First-principles data

[r2SCAN+rVV10] Bi₂F₇Hg₄O₃Ta (Pc), wavelength: 633, thickness: 10: reflectance contrast between polarisations at 633 nm = 72 points
[r2SCAN] GeLi₂Na₄S₂Sb (P4₂/mcm): reflectance contrast between polarisations at 633 nm = 43 points
[r2SCAN] Ca4ZrN3 (R-3m): reflectance contrast between polarisations at 633 nm = 20 points, imaginary part of the interband dielectric function averaged over 800–2500 nm = 7.7, mean absorption cross section per unit volume of a small sphere in water at wavelengths from 700 to 1350 nm = 21.9 μm² per μm³, mean absorption cross section per unit volume of a small sphere in water at wavelengths from 400 to 700 nm = 13.9 μm² per μm³
[r2SCAN] CuZnSe2 (P3m1): reflectance contrast between polarisations at 633 nm = 9 points, imaginary part of the interband dielectric function averaged over 800–2500 nm = 10.9, mean absorption cross section per unit volume of a small sphere in water at wavelengths from 700 to 1350 nm = 32.3 μm² per μm³, mean absorption cross section per unit volume of a small sphere in water at wavelengths from 400 to 700 nm = 7.6 μm² per μm³
[r2SCAN] AgCl₂ (I4₁/amd): reflectance contrast between polarisations at 633 nm = 15 points
[r2SCAN] KSr2Ta3O9 (P4/mmm): reflectance contrast between polarisations at 633 nm = 8 points, imaginary part of the interband dielectric function averaged over 800–2500 nm = 0.3, mean absorption cross section per unit volume of a small sphere in water at wavelengths from 700 to 1350 nm = 54.5 μm² per μm³, mean absorption cross section per unit volume of a small sphere in water at wavelengths from 400 to 700 nm = 4.9 μm² per μm³
[r2SCAN] Bi₂O₇Y₆ (P4̄m2): reflectance contrast between polarisations at 633 nm = 52 points, CIELAB a* − b* = 36
[r2SCAN] ScZr6N8 (Fm-3m): reflectance contrast between polarisations at 633 nm = 0 points, imaginary part of the interband dielectric function averaged over 800–2500 nm = 0.2, mean absorption cross section per unit volume of a small sphere in water at wavelengths from 700 to 1350 nm = 27.3 μm² per μm³, mean absorption cross section per unit volume of a small sphere in water at wavelengths from 400 to 700 nm = 12.3 μm² per μm³